First-principles data

Compound & Space group & Case & Method & Remark & Result \\
\hline
wurtzite AlN & P63mc & Cd on Al's site, charge 0, spin 1/2, about C3v symmetry, nucleus: N with 4 Al at 1.91 to 1.92 Å, 5.22 Å from the atom with the most spin & r²SCAN on HSE06 geometries & in a test radical the isotropic part was over 25% off the all-electron value & isotropic hyperfine parameter A$_{iso}$ of ¹⁴N 2.95 MHz; dipolar hyperfine coupling T of ¹⁴N (A∥ = A$_{iso}$ + 2T) 0.85 MHz \\
wurtzite GaN & #186 & Ir at the Ga position (Ir$_{Ga}$), charge 0, spin 1, about Cs symmetry, nucleus: N with 3 Ga at 1.92 to 1.93 Å and 1 Ir at 2.13 Å, 2.13 Å from the atom with the most spin & HSE06 & - & isotropic hyperfine parameter A$_{iso}$ of ¹⁴N 17.0 MHz; dipolar hyperfine coupling T of ¹⁴N (A∥ = A$_{iso}$ + 2T) 3.30 MHz; ¹⁴N NQCC 0.29 MHz; nuclear quadrupole coupling asymmetry η 0.73; local spin population from Voronoi analysis 0.194 electrons; local s-channel spin population (PAW-sphere projection) 0.013 electrons \\
β-Si$_3$N$_4$ & #176 & complex of B at the Si position and Ge at the Si position (B$_{Si}$–Ge$_{Si}$), charge 0, spin 1/2, about Cs symmetry, nucleus: N with 1 B at 1.69 Å, 1 Si at 1.81 Å and 1 Ge at 1.89 Å, with the most spin & r²SCAN on HSE06 geometries & in a test radical the isotropic part was over 25% off the all-electron value & isotropic hyperfine parameter A$_{iso}$ of ¹⁴N 50.6 MHz; dipolar hyperfine coupling T of ¹⁴N (A∥ = A$_{iso}$ + 2T) 34.7 MHz \\
BN & #216 & complex of Mg at the B position and Mg at the B position (Mg$_{B}$–Mg$_{B}$), charge -1, spin 1/2, about C2v symmetry, nucleus: N with 4 B at 1.54 to 1.58 Å, 2.37 Å from the atom with the most spin, mean of 4 alike & r²SCAN on HSE06 geometries & in a test radical the isotropic part was over 25% off the all-electron value & isotropic hyperfine parameter A$_{iso}$ of ¹⁴N 4.18 MHz; dipolar hyperfine coupling T of ¹⁴N (A∥ = A$_{iso}$ + 2T) 2.37 MHz \\